Calculated properties

At the DFT (r2SCAN) level, Ba6H8S (R-3) shows a magnetisation of 0.065 T and a spin polarisation at Fermi level of 97 %.